Calculated properties

We ran PBEsol on hexagonal Zr₆GeSb₂ (space group P6̄2m) (ordered P6̄2m structure with 50% unlike-atom pairs) and found that its computed E_g is 0.00 eV. When trigonal LaPtAlO₆ (space group P312) is calculated with optB88-vdW, the E_form is -2.19 eV per atom. When TaCoAg (space group Cmcm) (-1.6% uniaxial strain along [010]) is calculated with EAM (force field) (remark: doubtful: it relaxed to a cell whose proportions differ from the given one's by over 8%), the energy relative to the unstrained structure is 1.357 meV per atom and the uniaxial tensile stress (negative in compression) is -1.806 GPa. When tetragonal LaCuGa₃ (space group I4mm) (ε_[110] = +1%, uniaxial) is calculated with PBEsol (remark: doubtful), the uniaxial tensile stress (negative in compression) is 1.273 GPa. We ran r²SCAN on rhombohedral MgCN₂ (magnesium carbodiimide) (space group R3̄m) and found that its cell volume per atom is 10.9 Å3/atom. In experiments on unstrained BaB2O4 (β, R3c), the band gap is 6.2 eV. We ran HSE06 on BaB2O4 (space group R3c) (-1% uniaxial strain along [0001]) and found that its computed E_g is 6.65 eV. When tetragonal PuSe₂ (plutonium diselenide) (space group P4/nmm) is calculated with MS-B86bl, the density of electronic states g(E) within roughly 0.2 eV on either side of the Fermi level is 2.054 states/eV per atom, the spin polarisation in the vicinity of the Fermi level is 93.23 % and the largest local magnetic moment (spin contribution) is 5.086 μ_B. We ran HSE03 on orthorhombic PdFeCo₆ (space group Cmmm) and found that its cell volume per atom is 12.5 Å3/atom. When tetragonal ordered Cd₀.₂₅Zn₀.₇₅Te (space group I4̄2m) is calculated with PBEsol, the mass density is 5.781 g/cm³, the mean nearest-neighbour (NN) spacing is 2.650 Å, the lattice constant a is 6.177 Å, the lattice parameter c is 12.33 Å and the mean Cd-site bond distance (CN = 4) is 2.793 Å. When Mg4CuPdGe2 (space group P-6m2) (-1% uniaxial strain along [1-100]) is calculated with PBEsol, the density of electronic states g(E) within roughly 0.2 eV on either side of the Fermi level is 0.357 states/eV per atom, the energy relative to the unstrained structure is 0.291 meV per atom and the uniaxial tensile stress (negative in compression) is -0.629 GPa. We ran LAK on tetragonal Sr₃AsClBr₂ (space group P4/mmm) and found that its cell volume per atom is 34.6 Å3/atom. We ran SevenNet-l3i5 (machine-learned potential) on hexagonal PuAl₂ (space group P6/mmm) (remark: not the ground state) and found that its lowest zone-centre optic mode frequency (negative when imaginary) is 75.62 1/cm.